| compound | case | method | lowest spin population on any coordinated NH2 group from Hirshfeld analysis | highest Hirshfeld fragment spin population among the amido ligands |
|---|---|---|---|---|
| gaseous SnF(NH2)2 | name: diamidofluorotin | ωB97X-D3(BJ) | 0.18 | 0.23 |